DFT results

Ni12Al2BiSb [Fmm2]
functional: AM05
mean density of states in a window of roughly ±0.4 eV centred on E$_F$: 0.794 states/eV per atom

Li2RhPtGa4 [R-3m], under +2% of biaxial strain in the (0001) plane ({111} on the underlying cubic axes)
functional: r2SCAN meta-GGA
mean density of states in a window of roughly ±0.4 eV centred on E$_F$: 0.316 states/eV per atom

ordered Sn$_{0.25}$Ge$_{0.75}$ [P3m1]
functional: optB88-vdW
mean density of states in a window of roughly ±0.4 eV centred on E$_F$: 0.132 states/eV per atom

Ge
functional: DFT (PBEsol)
remark: doubtful
mean density of states in a window of roughly ±0.4 eV centred on E$_F$: 0.040 states/eV per atom

FeCuOSe [P3m1]
functional: DFT (PBEsol)
remark: not the ground state
mean density of states in a window of roughly ±0.4 eV centred on E$_F$: 0.684 states/eV per atom
spin polarization ratio near the Fermi energy: -49.81 %
maximum local spin moment: 3.607 μ_B

rutile-type RhO$_2$, Al substitutional on Rh, substitution level 1/8
functional: optB86b-vdW
mean density of states in a window of roughly ±0.4 eV centred on E$_F$: 0.534 states/eV per atom

Al$_3$AuHf$_2$ [R$\bar{3}$m], Zr substitutional on Hf, 12.5% Zr substitution
functional: DFT (PBEsol)
mean density of states in a window of roughly ±0.4 eV centred on E$_F$: 0.625 states/eV per atom

MoWNbSi$_6$ [Fmm2], neutral Si vacancy defect (next to 1 Mo, 1 Nb, 5 Si and 3 W), 27 atoms per supercell
functional: rSCAN
mean density of states in a window of roughly ±0.4 eV centred on E$_F$: 0.359 states/eV per atom

TiScN$_2$ [Pmmn], Mg substitutional on Ti, substitution level 1/8
functional: TPSS
mean density of states in a window of roughly ±0.4 eV centred on E$_F$: 0.254 states/eV per atom

Ga4AlN3P2 [Cm]
functional: DFT (PBE)
mean density of states in a window of roughly ±0.4 eV centred on E$_F$: 0.053 states/eV per atom

ordered Pt$_2$Si$_{0.5}$Ge$_{0.5}$ [Cmmm]
functional: DFT (PBE)
mean density of states in a window of roughly ±0.4 eV centred on E$_F$: 0.278 states/eV per atom
isotropic shear modulus μ (Hill approximation): 60.99 GPa
Hill-averaged Young's modulus: 165.4 GPa
energy of mixing ΔE$_{mix}$ (reference states: Pt$_2$Si and Pt$_2$Ge, both in space group I4/mmm): 7.472 meV/atom
Poisson's ratio (Hill): 0.356
longitudinal acoustic velocity (polycrystalline average): 4.288 km/s

Al$_3$Ru$_2$ [I4/mmm], Pb substitutional on Al (next to 9 Al and 5 Ru), substitution level 1/15
functional: DFT (PBEsol)
mean density of states in a window of roughly ±0.4 eV centred on E$_F$: 0.313 states/eV per atom